DFT results

Mg3In [P63/mmc] / DFT (r2SCAN) / rms atomic displacement of magnesium per Cartesian direction at 0 K: 0.066 angstrom / rms atomic displacement of indium per Cartesian direction at 0 K: 0.044 angstrom
Zr₅Sn₄ [P6₃/mcm] / DFT (r2SCAN) / rms atomic displacement of zirconium per Cartesian direction at 0 K: 0.037 angstrom / rms atomic displacement of tin per Cartesian direction at 0 K: 0.035 angstrom
FeIr2 [Cmcm] / DFT (r2SCAN) / rms atomic displacement of iron per Cartesian direction at 0 K: 0.040 angstrom / rms atomic displacement of iridium per Cartesian direction at 0 K: 0.027 angstrom
LaY₇O₁₂ [C2/c] / DFT (r2SCAN) / rms atomic displacement of lanthanum per Cartesian direction at 0 K: 0.033 angstrom / rms atomic displacement of yttrium per Cartesian direction at 0 K: 0.034 angstrom / rms atomic displacement of oxygen per Cartesian direction at 0 K: 0.055 angstrom
FeSbSe [P21/c] / DFT (r2SCAN) / rms atomic displacement of iron per Cartesian direction at 0 K: 0.036 angstrom / rms atomic displacement of antimony per Cartesian direction at 0 K: 0.033 angstrom / rms atomic displacement of selenium per Cartesian direction at 0 K: 0.035 angstrom
half-Heusler HfRhBi / DFT (r2SCAN) / rms atomic displacement of hafnium per Cartesian direction at 0 K: 0.030 angstrom / rms atomic displacement of rhodium per Cartesian direction at 0 K: 0.034 angstrom / rms atomic displacement of bismuth per Cartesian direction at 0 K: 0.029 angstrom
YRhGa [Pnma] / DFT (r2SCAN) / rms atomic displacement of yttrium per Cartesian direction at 0 K: 0.041 angstrom / rms atomic displacement of rhodium per Cartesian direction at 0 K: 0.040 angstrom / rms atomic displacement of gallium per Cartesian direction at 0 K: 0.044 angstrom
double perovskite LiBa2ReO6 [Fm-3m] / DFT (r2SCAN) / rms atomic displacement of lithium per Cartesian direction at 0 K: 0.099 angstrom / rms atomic displacement of barium per Cartesian direction at 0 K: 0.037 angstrom / rms atomic displacement of rhenium per Cartesian direction at 0 K: 0.028 angstrom / rms atomic displacement of oxygen per Cartesian direction at 0 K: 0.060 angstrom
Sr₆N₂Te₃ [I4/mmm] / r2SCAN+rVV10 / rms atomic displacement of strontium per Cartesian direction at 0 K: 0.045 angstrom / rms atomic displacement of nitrogen per Cartesian direction at 0 K: 0.061 angstrom / rms atomic displacement of tellurium per Cartesian direction at 0 K: 0.042 angstrom
Ba₂NdRuO₆ [C2/m] / DFT (r2SCAN) / rms atomic displacement of barium per Cartesian direction at 0 K: 0.039 angstrom / rms atomic displacement of neodymium per Cartesian direction at 0 K: 0.030 angstrom / rms atomic displacement of ruthenium per Cartesian direction at 0 K: 0.029 angstrom / rms atomic displacement of oxygen per Cartesian direction at 0 K: 0.064 angstrom
SiB3 [Imma] / DFT (r2SCAN) / rms atomic displacement of silicon per Cartesian direction at 0 K: 0.046 angstrom / rms atomic displacement of boron per Cartesian direction at 0 K: 0.051 angstrom
α-Sr3(PO4)2 [R-3m] / DFT (r2SCAN) / rms atomic displacement of strontium per Cartesian direction at 0 K: 0.042 angstrom / rms atomic displacement of phosphorus per Cartesian direction at 0 K: 0.040 angstrom / rms atomic displacement of oxygen per Cartesian direction at 0 K: 0.061 angstrom
Rh2Sn [Pnma] / DFT (r2SCAN) / rms atomic displacement of rhodium per Cartesian direction at 0 K: 0.036 angstrom / rms atomic displacement of tin per Cartesian direction at 0 K: 0.034 angstrom
Sr₃MgPdO₆ [R3̄c] / DFT (r2SCAN) / rms atomic displacement of strontium per Cartesian direction at 0 K: 0.038 angstrom / rms atomic displacement of magnesium per Cartesian direction at 0 K: 0.051 angstrom / rms atomic displacement of palladium per Cartesian direction at 0 K: 0.029 angstrom / rms atomic displacement of oxygen per Cartesian direction at 0 K: 0.057 angstrom
Mg2MnCr3S8 [R-3m] / DFT (r2SCAN) / rms atomic displacement of magnesium per Cartesian direction at 0 K: 0.057 angstrom / rms atomic displacement of manganese per Cartesian direction at 0 K: 0.045 angstrom / rms atomic displacement of chromium per Cartesian direction at 0 K: 0.042 angstrom / rms atomic displacement of sulfur per Cartesian direction at 0 K: 0.051 angstrom
CaV(BO₃)₂ [P1̄] / r2SCAN+U / rms atomic displacement of calcium per Cartesian direction at 0 K: 0.049 angstrom / rms atomic displacement of vanadium per Cartesian direction at 0 K: 0.038 angstrom / rms atomic displacement of boron per Cartesian direction at 0 K: 0.052 angstrom / rms atomic displacement of oxygen per Cartesian direction at 0 K: 0.056 angstrom
CuZn(OH)3Cl [P21/m] / r2SCAN+rVV10 / rms atomic displacement of copper per Cartesian direction at 0 K: 0.045 angstrom / rms atomic displacement of zinc per Cartesian direction at 0 K: 0.047 angstrom / rms atomic displacement of oxygen per Cartesian direction at 0 K: 0.059 angstrom / rms atomic displacement of hydrogen per Cartesian direction at 0 K: 0.138 angstrom / rms atomic displacement of chlorine per Cartesian direction at 0 K: 0.062 angstrom
ordered LaIn₀.₅Ga₀.₅O₃ [P2₁/c] / DFT (r2SCAN) / rms atomic displacement of lanthanum per Cartesian direction at 0 K: 0.034 angstrom / rms atomic displacement of indium per Cartesian direction at 0 K: 0.031 angstrom / rms atomic displacement of gallium per Cartesian direction at 0 K: 0.036 angstrom / rms atomic displacement of oxygen per Cartesian direction at 0 K: 0.058 angstrom
Ag₆ZnF₈ [R3̄] / DFT (r2SCAN) / rms atomic displacement of silver per Cartesian direction at 0 K: 0.049 angstrom / rms atomic displacement of zinc per Cartesian direction at 0 K: 0.044 angstrom / rms atomic displacement of fluorine per Cartesian direction at 0 K: 0.072 angstrom
Mn₂(SO₄)₃ (manganic sulfate) [R3̄] / r2SCAN+U / rms atomic displacement of manganese per Cartesian direction at 0 K: 0.041 angstrom / rms atomic displacement of sulfur per Cartesian direction at 0 K: 0.042 angstrom / rms atomic displacement of oxygen per Cartesian direction at 0 K: 0.062 angstrom
Al₂CO (aluminum monoxycarbide) [P4̄m2] / DFT (r2SCAN) / rms atomic displacement of aluminum per Cartesian direction at 0 K: 0.045 angstrom / rms atomic displacement of carbon per Cartesian direction at 0 K: 0.051 angstrom / rms atomic displacement of oxygen per Cartesian direction at 0 K: 0.052 angstrom
FeCrO₃ [R3̄] / r2SCAN+U / rms atomic displacement of iron per Cartesian direction at 0 K: 0.038 angstrom / rms atomic displacement of chromium per Cartesian direction at 0 K: 0.035 angstrom / rms atomic displacement of oxygen per Cartesian direction at 0 K: 0.051 angstrom
half-Heusler MnAuSn / DFT (r2SCAN) / rms atomic displacement of manganese per Cartesian direction at 0 K: 0.048 angstrom / rms atomic displacement of gold per Cartesian direction at 0 K: 0.034 angstrom / rms atomic displacement of tin per Cartesian direction at 0 K: 0.037 angstrom
BaPd₂S₄ [P2₁/m] / DFT (r2SCAN) / rms atomic displacement of barium per Cartesian direction at 0 K: 0.043 angstrom / rms atomic displacement of palladium per Cartesian direction at 0 K: 0.038 angstrom / rms atomic displacement of sulfur per Cartesian direction at 0 K: 0.051 angstrom